- polar orthorhombic (Pca21) HfO2 with Y on 6.25% of the cation sites and Nb on 6.25% of the cation sites, (001) film at 0% biaxial strain, one quasi-random Hf28Y2Nb2O64 cell, single domain, axis 1 the long one and 3 along the polarization as counted from fluorite: PBEsol (remark: not checked against measurements) piezoelectric tensor component e33 -1.38 C/m², piezoelectric tensor component e31 -1.67 C/m², piezoelectric tensor component e32 -1.46 C/m², piezoelectric tensor component e15 -0.24 C/m², piezoelectric tensor component e24 0.73 C/m²
- wurtzite GaN with Be on 18.8% of the cation sites and compensating vacancies on 6.25% of the N sites, stress-free, one quasi-random Ga39Be9N45 cell, single domain: LDA (remark: not checked against measurements) piezoelectric tensor component e33 0.78 C/m², piezoelectric tensor component e31 -0.48 C/m², piezoelectric tensor component e15 -0.28 C/m², substrate-clamped piezoelectric coefficient (e31,f) -0.69 C/m²
- vacancy-compensated Ba-doped Pca2₁ Hf0.5Zr0.5O2, Ba on 6.25% of cation sites and vacancies on 3.12% of O sites, coherently strained (001) film, +2% biaxial, disorder represented by one Hf15Zr15Ba2O62 quasirandom cell, single ferroelectric domain, 1-axis long, 3-axis parallel to the fluorite-referenced polarization: PBEsol (remark: not checked against measurements) piezoelectric tensor component e33 -2.19 C/m², piezoelectric tensor component e31 -2.94 C/m², piezoelectric tensor component e32 -2.54 C/m², piezoelectric tensor component e15 -0.79 C/m², piezoelectric tensor component e24 0.24 C/m²
- vacancy-compensated Ba-doped Pca2₁ Hf0.5Zr0.5O2, Ba on 3.12% of cation sites and vacancies on 1.56% of O sites, coherently strained (001) film, 0% biaxial, disorder represented by one Zr16Hf15BaO63 quasirandom cell, single ferroelectric domain, 1-axis long, 3-axis parallel to the fluorite-referenced polarization: r2SCAN+rVV10 (remark: not checked against measurements) piezoelectric tensor component e33 -1.51 C/m², piezoelectric tensor component e31 -1.58 C/m², piezoelectric tensor component e32 -1.79 C/m², piezoelectric tensor component e15 -0.25 C/m², piezoelectric tensor component e24 0.60 C/m²
- Al,Ta-codoped polar orthorhombic HfO2 (Pca2₁) with 6.25% Al and 6.25% Ta on the cation sites, coherently strained (001) film, -2% biaxial, disorder represented by one Hf28Al2Ta2O64 quasirandom cell, single ferroelectric domain, 1-axis long, 3-axis parallel to the fluorite-referenced polarization: LDA (remark: not checked against measurements) piezoelectric tensor component e33 -0.99 C/m², piezoelectric tensor component e31 -1.10 C/m², piezoelectric tensor component e32 -1.50 C/m², piezoelectric tensor component e15 -0.19 C/m², piezoelectric tensor component e24 0.68 C/m²
- vacancy-compensated Ba-doped Pca2₁ Hf0.5Zr0.5O2, Ba on 3.12% of cation sites and vacancies on 1.56% of O sites, σ = 0, Zr16Hf15BaO63 SQS (one configuration), monodomain, direction 1 = longest axis, direction 3 = +P defined from the fluorite structure: LDA (remark: not checked against measurements) piezoelectric tensor component e33 -1.65 C/m², piezoelectric tensor component e31 -1.20 C/m², piezoelectric tensor component e32 -1.70 C/m², piezoelectric tensor component e15 -0.17 C/m², piezoelectric tensor component e24 0.66 C/m²
- wurtzite GaN co-doped with Zn (16.7% of cation sites) and Ti (16.7% of cation sites), (0001) film, biaxial strain ε = -2%, one Ga32Zn8Ti8N48 quasirandom cell, no domain walls: r2SCAN+rVV10 (remark: not checked against measurements) piezoelectric tensor component e33 0.59 C/m², piezoelectric tensor component e31 -0.59 C/m², piezoelectric tensor component e15 -0.33 C/m², substrate-clamped piezoelectric coefficient (e31,f) -0.79 C/m²
- wurtzite-structure Ga0.75Sc0.25N with 6.25% anion-site occupancy by oxygen and 2.08% charge-compensating metal-site vacancies, 0 GPa, Ga35Sc12N45O3 quasirandom supercell, single configuration, one polar domain: PBEsol (remark: not checked against measurements) piezoelectric tensor component e33 1.49 C/m², piezoelectric tensor component e31 -0.58 C/m², piezoelectric tensor component e15 -0.27 C/m², substrate-clamped piezoelectric coefficient (e31,f) -1.28 C/m²
- wurtzite AlN co-doped with In (8.33% of cation sites) and Lu (8.33% of cation sites), 0 GPa, Al40In4Lu4N48 quasirandom supercell, single configuration, one polar domain: r2SCAN (remark: not checked against measurements) piezoelectric tensor component e33 1.51 C/m², piezoelectric tensor component e31 -0.60 C/m², piezoelectric tensor component e15 -0.32 C/m², substrate-clamped piezoelectric coefficient (e31,f) -1.11 C/m²
- vacancy-compensated Sr-doped Pca2₁ Hf0.5Zr0.5O2, Sr on 6.25% of cation sites and vacancies on 3.12% of O sites, coherently strained (111) film, +2% biaxial, disorder represented by one Hf15Zr15Sr2O62 quasirandom cell, single ferroelectric domain, 1-axis long, 3-axis parallel to the fluorite-referenced polarization: LDA (remark: not checked against measurements) piezoelectric tensor component e33 -1.28 C/m², piezoelectric tensor component e31 -0.37 C/m², piezoelectric tensor component e32 -1.98 C/m², piezoelectric tensor component e15 0.18 C/m², piezoelectric tensor component e24 0.85 C/m²
- vacancy-compensated Gd-doped Pca2₁ HfO2, Gd on 12.5% of cation sites and vacancies on 3.12% of O sites, σ = 0, Hf28Gd4O62 SQS (one configuration), monodomain, direction 1 = longest axis, direction 3 = +P defined from the fluorite structure: r2SCAN (remark: not checked against measurements) piezoelectric tensor component e33 -0.78 C/m², piezoelectric tensor component e31 -0.72 C/m², piezoelectric tensor component e32 -1.10 C/m², piezoelectric tensor component e15 0.06 C/m², piezoelectric tensor component e24 0.62 C/m²
- vacancy-compensated Sc-doped Pca2₁ ZrO2, Sc on 12.5% of cation sites and vacancies on 3.12% of O sites, σ = 0, Zr28Sc4O62 SQS (one configuration), monodomain, direction 1 = longest axis, direction 3 = +P defined from the fluorite structure: r2SCAN+rVV10 (remark: not checked against measurements; the polar phase is strongly distorted; functionals disagree widely) piezoelectric tensor component e33 -0.03 C/m²